Computed values

monoclinic ordered Ga₀.₇₅Al₀.₁₂₅In₀.₁₂₅Se₀.₅S₀.₅ (space group Cm) was studied in r²SCAN+D3(BJ) (remark: doubtful: it includes the strain energy of another functional's geometry), where its energy of mixing from Ga3AlSe2S2 and Ga3InSe2S2 in the P3m1 structure equals -6.795 meV/atom.